Simulation summary

1. GaVO4 (space group P2/c, No. 13): DFT-r2SCAN (remark: doubtful) hole mass (harmonic mean over directions) 1.112 m_e
2. Pb2YSbO6 (space group Fm-3m, No. 225), on the lattice of Ba2YSbO6: DFT (LDA) mean electron effective mass 0.31 m_e